Calculated properties

| Formula | Case | Theory | Remark | Median ΔE of the other sites relative to the lowest-energy site [eV] |
|---|---|---|---|---|
| excess hydrogen atom in a-Ti42C17N41 | avg. across cells | r2SCAN on a learned potential's geometries | a learned potential made the glass; too high, as those sites weren't relaxed in DFT | 1.44 |
| excess bromine atom in a-Ti42Si8N50 | avg. across cells | r2SCAN on a learned potential's geometries | a learned potential made the glass; too high, as those sites weren't relaxed in DFT | 4.61 |
| excess bromine atom in a-WSi2 | avg. across cells | r2SCAN on a learned potential's geometries | a learned potential made the glass; too high, as those sites weren't relaxed in DFT | 3.07 |
| excess fluorine atom in a-TaC | avg. across cells | r2SCAN on a learned potential's geometries | a learned potential made the glass; too high, as those sites weren't relaxed in DFT | 3.56 |